DFT results

Crystal, Symmetry, Case, Theory, Result
(11-20)-oriented trigonal CdHgMg2Se4 surface, P3m1, 8.6 Å slab, MACE-MPA-0 (machine-learned potential), surface energy 0.28 J/m^2
(100)-oriented monoclinic PtZnZr4 surface, C2/m, 21.7 Å slab, r²SCAN, density of states within about 0.2 eV of the Fermi energy 0.939 states/eV per atom